First-principles data

At the HISS level, V_O in a-InGaZnO4 (cooling rate 270 K/ps) (168-atom model no. 3, EF = E_CBM, chemical potential from ½O2) (remark: a learned potential made the glass; not checked against measurements; corrected for the glass's own relaxation) shows a lowest formation energy plus long-range migration barrier (charge +2) of 4.63 eV.